Simulation summary

cubic TiCrNiAl (#216), +1.2% strain applied along the [001] axis by PBEsol+DMFT -> largest long-lived d-shell local moment in the paramagnetic state 2.269 μ_B, maximum short-time (τ = 0) d-shell moment 2.825 μ_B
tetragonal MgFePt2 (#123), biaxially strained by +1% in the (001) plane, cell otherwise fixed by PBEsol+DMFT -> largest long-lived d-shell local moment in the paramagnetic state 2.834 μ_B, maximum short-time (τ = 0) d-shell moment 2.977 μ_B
TiNiCo4 (F-43m) by PBEsol+DMFT -> largest long-lived d-shell local moment in the paramagnetic state 0.558 μ_B, maximum short-time (τ = 0) d-shell moment 1.620 μ_B, quasiparticle mass renormalisation 1.997
tetragonal MnPt8 (#139), [100]–[001] shear strain: +6.75% by PBEsol+DMFT -> largest long-lived d-shell local moment in the paramagnetic state 3.956 μ_B, maximum short-time (τ = 0) d-shell moment 4.063 μ_B
rhombohedral WNi4 (#166) by PBEsol+DMFT -> largest long-lived d-shell local moment in the paramagnetic state 0.338 μ_B, maximum short-time (τ = 0) d-shell moment 1.059 μ_B, quasiparticle mass renormalisation 2.056
tetragonal CaNbNO2 (#99) by PBEsol+DMFT -> largest long-lived d-shell local moment in the paramagnetic state 0.026 μ_B, maximum short-time (τ = 0) d-shell moment 1.452 μ_B
hexagonal Nb2NiAl3 (#194) by PBEsol+DMFT -> largest long-lived d-shell local moment in the paramagnetic state 0.084 μ_B, maximum short-time (τ = 0) d-shell moment 1.740 μ_B, quasiparticle mass renormalisation 1.140
hexagonal CoMoN2 (#194) by PBEsol+DMFT -> largest long-lived d-shell local moment in the paramagnetic state 2.752 μ_B, maximum short-time (τ = 0) d-shell moment 2.803 μ_B
tetragonal Ba2CoAgC (#123) by PBEsol+DMFT -> largest long-lived d-shell local moment in the paramagnetic state 1.262 μ_B, maximum short-time (τ = 0) d-shell moment 1.765 μ_B
rhombohedral Ni5Pd (#155) by PBEsol+DMFT -> largest long-lived d-shell local moment in the paramagnetic state 0.423 μ_B, maximum short-time (τ = 0) d-shell moment 1.046 μ_B, quasiparticle mass renormalisation 2.612
orthorhombic TaZr2TiN4 (#25) by PBEsol+DMFT -> largest long-lived d-shell local moment in the paramagnetic state 0.113 μ_B, maximum short-time (τ = 0) d-shell moment 1.445 μ_B, quasiparticle mass renormalisation 1.084
tetragonal Mn3Ge (#139), biaxially strained by +1% in the (100) plane, cell otherwise fixed by PBEsol+DMFT (remark: not the ground state) -> largest long-lived d-shell local moment in the paramagnetic state 2.107 μ_B, maximum short-time (τ = 0) d-shell moment 2.689 μ_B
rhombohedral CoPdNi2 (#160), -1.2% (0001) biaxial strain by PBEsol+DMFT -> largest long-lived d-shell local moment in the paramagnetic state 1.166 μ_B, maximum short-time (τ = 0) d-shell moment 1.746 μ_B, quasiparticle mass renormalisation 2.579
orthorhombic TiHfNbC3 (#44) by PBEsol+DMFT -> largest long-lived d-shell local moment in the paramagnetic state 0.051 μ_B, maximum short-time (τ = 0) d-shell moment 1.641 μ_B, quasiparticle mass renormalisation 1.045
Ti4RhAu3 (I4/mmm) by PBEsol+DMFT -> largest long-lived d-shell local moment in the paramagnetic state 0.332 μ_B, maximum short-time (τ = 0) d-shell moment 1.673 μ_B, quasiparticle mass renormalisation 1.325
RuTiAl (I4mm), +2.25% shear strain between [110] and [001] by PBEsol+DMFT -> largest long-lived d-shell local moment in the paramagnetic state 0.301 μ_B, maximum short-time (τ = 0) d-shell moment 1.613 μ_B, quasiparticle mass renormalisation 1.234
tetragonal Mn2GeTe4 (#121) by PBEsol+DMFT -> largest long-lived d-shell local moment in the paramagnetic state 4.679 μ_B, maximum short-time (τ = 0) d-shell moment 4.716 μ_B
orthorhombic CrFePt2Pd2Cu2 (#21) by PBEsol+DMFT (remark: not the ground state) -> largest long-lived d-shell local moment in the paramagnetic state 3.748 μ_B, maximum short-time (τ = 0) d-shell moment 3.939 μ_B
tetragonal Ir5Ni (#123) by PBEsol+DMFT -> largest long-lived d-shell local moment in the paramagnetic state 0.131 μ_B, maximum short-time (τ = 0) d-shell moment 1.065 μ_B, quasiparticle mass renormalisation 1.108
trigonal HfMoS3Te (#156) by PBEsol+DMFT -> largest long-lived d-shell local moment in the paramagnetic state 0.101 μ_B, maximum short-time (τ = 0) d-shell moment 1.751 μ_B, quasiparticle mass renormalisation 1.028
TaVWRu (P4mm) by PBEsol+DMFT -> largest long-lived d-shell local moment in the paramagnetic state 0.129 μ_B, maximum short-time (τ = 0) d-shell moment 1.812 μ_B, quasiparticle mass renormalisation 1.120
antiperovskite Mn3PtN (Pm-3m), on the lattice of Mn3CuN by PBEsol+DMFT -> largest long-lived d-shell local moment in the paramagnetic state 3.445 μ_B, maximum short-time (τ = 0) d-shell moment 3.639 μ_B
tetragonal Co2HfSi2 (#139) by PBEsol+DMFT -> largest long-lived d-shell local moment in the paramagnetic state 0.121 μ_B, maximum short-time (τ = 0) d-shell moment 1.347 μ_B, quasiparticle mass renormalisation 1.239
cubic NiCuIn (#216), fixed NiAuIn cell by PBEsol+DMFT -> largest long-lived d-shell local moment in the paramagnetic state 0.067 μ_B, maximum short-time (τ = 0) d-shell moment 0.951 μ_B, quasiparticle mass renormalisation 1.247
tetragonal Hf5Ni (#123), fixed Hf5Pd cell by PBEsol+DMFT -> largest long-lived d-shell local moment in the paramagnetic state 0.116 μ_B, maximum short-time (τ = 0) d-shell moment 1.038 μ_B, quasiparticle mass renormalisation 1.069
trigonal Co2AlSi2 (#164), +1% (0001) biaxial strain by PBEsol+DMFT -> largest long-lived d-shell local moment in the paramagnetic state 0.038 μ_B, maximum short-time (τ = 0) d-shell moment 1.290 μ_B, quasiparticle mass renormalisation 1.190
orthorhombic Nb2C (#58) by PBEsol+DMFT -> largest long-lived d-shell local moment in the paramagnetic state 0.000 μ_B, maximum short-time (τ = 0) d-shell moment 1.687 μ_B, quasiparticle mass renormalisation 1.075
rhombohedral Sr2RhGa (#160) by PBEsol+DMFT -> largest long-lived d-shell local moment in the paramagnetic state 0.053 μ_B, maximum short-time (τ = 0) d-shell moment 1.053 μ_B, quasiparticle mass renormalisation 1.026
trigonal WMoSe3Te (#156) by PBEsol+DMFT -> largest long-lived d-shell local moment in the paramagnetic state 0.040 μ_B, maximum short-time (τ = 0) d-shell moment 1.763 μ_B
rock-salt NbC by PBEsol+DMFT -> largest long-lived d-shell local moment in the paramagnetic state 0.034 μ_B, maximum short-time (τ = 0) d-shell moment 1.652 μ_B, quasiparticle mass renormalisation 1.054
tetragonal MnNiCu2 (#119) by PBEsol+DMFT -> largest long-lived d-shell local moment in the paramagnetic state 3.545 μ_B, maximum short-time (τ = 0) d-shell moment 3.684 μ_B
tetragonal MnZn3Se4 (#111) by PBEsol+DMFT -> largest long-lived d-shell local moment in the paramagnetic state 4.804 μ_B, maximum short-time (τ = 0) d-shell moment 4.824 μ_B